With RPBE, we obtain for an isolated W adatom on 2 ML of pseudomorphic Cu on Ru(0001) (remark: the same calculation in r2SCAN+rVV10 missed its lab check on metal adatoms; the adatom is metastable, as it's lower once it enters or rearranges the surface; it's partly embedded in the top layer; functionals disagree on its spin; the added element's arrangement is assumed) an adsorption energy relative to the free atom (negative = bound) of -2.759 eV.
Calculations on the Mo monomer on Al(111) with a quarter of the first-layer atoms replaced by Pd with PBEsol (remark: the same calculation in r2SCAN+rVV10 missed its lab check on metal adatoms; the adatom is partly embedded, or the surface buckles under it; functionals disagree on its spin; the added element's arrangement is assumed) yield an adsorption energy relative to the free atom (negative = bound) of -4.589 eV.
Calculations on a single Zr adatom on bare AlN(10-10) with PBEsol (remark: the same calculation in r2SCAN+rVV10 missed its lab check on metal adatoms) yield an adsorption energy relative to the free atom (negative = bound) of -5.188 eV.
Calculations on a lone Ta ad-atom on Hf(0001) with r²SCAN+rVV10 (remark: this method missed its lab check on metal adatoms; the slab's magnetism may be an artefact) yield an adsorption energy relative to the free atom (negative = bound) of -5.869 eV.
With rev-vdW-DF2, we obtain for a single rhodium adatom supported on monolayer ZrS$_2$ in the 1T phase (remark: the same calculation in r2SCAN+rVV10 missed its lab check on metal adatoms) an adsorption energy relative to the free atom (negative = bound) of -4.978 eV.